DFT results

We ran r2SCAN+rVV10 on the reaction P-O + CH3OH → P-OCH3 + H-O of one molecule with one P-O bond in phosphorus-doped oxide (PSG) with 1 P per 8 Si (Si32P4O74 cell) (at the transition state, at one 1.59 Å P–O bond picked for a low product, with the attacked P bonded to 4 O, and the leaving O to 2 P at 132° to the bond) (remark: the glass is a bond-switching model; the highest of 2 saddles; the H passes by way of another atom; a higher saddle may lie on the way) and found that its QTAIM charge of the attacked P center is 3.72 e, its Bader charge on the leaving O atom is -1.54 e, its Bader effective charge of the O atom originating from the molecule is -1.26 e and its AIM charge on the hydrogen atom being transferred is 0.63 e.